Mn-for-Sc substitution at the Σ3 (112)[1-10] STGB of L1_2 Al$_3$Sc, Sc-site substitution at the site of greatest compression, GB area per solute 1.64 nm²
functional: r2SCAN
remark: not checked against measurements
energy change on moving the solute from a substitutional site in bulk Al$_3$Sc to the segregation site: -0.83 eV

Si substitution for Al at the coincidence-lattice interface between Al$_3$Sc(111) and O-terminated α-quartz SiO$_2$(0001), substituting on the most open Al site, one solute atom per 0.87 nm², matched at 3:4 surface cells, rotated by 30°, SiO$_2$ strained by 1.7% and 1.7%
functional: r2SCAN
remark: not checked against measurements; an idealized interface, with no sites tried inside the SiO2; the partner has distorted; a lower structure may exist
energy change on moving the solute from a substitutional site in bulk Al$_3$Sc to the segregation site: -0.33 eV